Calculated properties

formula	system	method	remark	dopant scattering potential for holes (rms matrix element times cell volume, between states 0.89 Å⁻¹ apart and 0.13 eV from the band edge) [eV Å³]
Nb-doped 2H-MoTe2 (P63/mmc) with 3.12% of Mo sites substituted (4.1×10²⁰ cm⁻³)	bulk layered crystal, periodic array of neutral dopants, at the undoped r2SCAN+rVV10 lattice, no spin-orbit coupling	TASK on r2SCAN+rVV10 geometries	not checked against measurements	40